Computed values

Q: What does LAK on r2SCAN geometries give for an O atom (bonded to 1 In and 2 Zn; 3.73 Å from the defect) at interstitial H (charge -1; as a hydroxyl; nearest metals Zn at 2.4 Å, Zn at 2.5 Å, In at 2.6 Å, In at 2.6 Å and In at 2.8 Å) in amorphous InZnO_x (In/Zn = 1/2) (remark: such values missed their lab check; a learned potential made the glass; it may ionize in a larger cell; metals trap two of the electrons, and in HSE06 such forms are almost never as stable as charge +1; includes a lasting rearrangement of the glass)?
A: The ¹⁷O quadrupole coupling constant (C_Q) is 3.48 MHz.

Q: What does r2SCAN meta-GGA give for an O atom (bonded to 2 In, 1 Ga and 1 Zn; 3.11 Å from the defect) at an O vacancy (charge 0; the missing O was bonded to 3 In and 1 Ga; nearest metals Ga at 1.6 Å, In at 1.9 Å, In at 2.4 Å, In at 2.4 Å and Ga at 3.5 Å) in amorphous indium gallium zinc oxide with an atomic ratio of In:Ga:Zn = 2:1:2 (remark: such values missed their lab check; a learned potential made the glass)?
A: The ¹⁷O quadrupole coupling constant (C_Q) is -3.25 MHz and the asymmetry parameter of the nuclear quadrupole interaction is 0.83.

Q: What does r2SCAN meta-GGA give for an O atom (bonded to 2 In, 1 Ga and 1 Zn; 2.74 Å from the defect) at an O vacancy (charge 0; the missing O was bonded to 2 In and 1 Ga; nearest metals In at 1.0 Å, In at 2.2 Å, Ga at 2.9 Å, Ga at 3.4 Å and Zn at 3.7 Å) in amorphous InGaZnO₄ quenched at 270 K/ps (remark: such values missed their lab check; a learned potential made the glass; the structure isn't a minimum in HSE06)?
A: The ¹⁷O quadrupole coupling constant (C_Q) is 2.97 MHz and the asymmetry parameter of the nuclear quadrupole interaction is 0.35.

Task: estimate the HSE06 on r2SCAN geometries result for an O atom (bonded to 4 In; 3.25 Å from the defect) at an O vacancy holding two H (charge +2; as one H on metal and a hydroxyl; the missing O was bonded to 4 In; nearest metals In at 2.0 Å, In at 2.1 Å, In at 2.7 Å, In at 2.8 Å and In at 3.8 Å) in In₂O₃ in the amorphous phase (remark: such values missed their lab check; a learned potential made the glass).
Answer: ¹⁷O quadrupole coupling constant (C_Q) 2.43 MHz

Task: estimate the HSE06 on r2SCAN geometries result for an O atom (bonded to 1 In, 1 Ga and 2 Zn; 3.02 Å from the defect) at an O vacancy holding one H (charge -1; as H on metal; the missing O was bonded to 1 In, 1 Ga and 2 Zn; nearest metals Zn at 1.9 Å, Zn at 1.9 Å, In at 2.5 Å, Ga at 2.9 Å and In at 3.4 Å) in amorphous indium gallium zinc oxide with an atomic ratio of In:Ga:Zn = 1:1:2 (remark: such values missed their lab check; a learned potential made the glass; it may ionize in a larger cell; metals trap two of the electrons, and in HSE06 such forms are almost never as stable as charge +1; includes a lasting rearrangement of the glass).
Answer: ¹⁷O quadrupole coupling constant (C_Q) 3.55 MHz

Q: What does LAK on r2SCAN geometries give for an O atom (bonded to 2 Ga and 2 Zn; 3.05 Å from the defect) at interstitial H (charge -1; as a hydroxyl; nearest metals Ga at 2.3 Å, Zn at 2.4 Å, Ga at 2.7 Å, Ga at 2.8 Å and Zn at 2.9 Å) in amorphous GaZnO_x (Ga/Zn = 1/2) (remark: such values missed their lab check; a learned potential made the glass; metals trap two of the electrons, and in HSE06 such forms are almost never as stable as charge +1; the sign means little, as η is near 1)?
A: The ¹⁷O quadrupole coupling constant (C_Q) is 3.54 MHz.

Task: estimate the r2SCAN meta-GGA result for an O atom (bonded to 2 In, 1 Ga and 1 Zn; 3.39 Å from the defect) at interstitial H (charge -1; as H on metal; nearest metals Zn at 1.6 Å, In at 2.1 Å, Ga at 2.7 Å, In at 2.8 Å and In at 3.3 Å) in amorphous indium gallium zinc oxide with an atomic ratio of In:Ga:Zn = 2:2:1 (remark: such values missed their lab check; a learned potential made the glass; usually not the lowest form at this charge; includes a lasting rearrangement of the glass).
Answer: ¹⁷O quadrupole coupling constant (C_Q) 2.12 MHz and asymmetry parameter of the nuclear quadrupole interaction 0.35

Q: What does LAK on r2SCAN geometries give for an O atom (bonded to 1 In and 2 Ga at 1.87 to 2.18 Å) in amorphous indium gallium zinc oxide with an atomic ratio of In:Ga:Zn = 1:4:1 (defect-free, quenched sample 1) (remark: such values missed their lab check; a learned potential made the glass)?
A: The ¹⁷O quadrupole coupling constant (C_Q) is 5.42 MHz.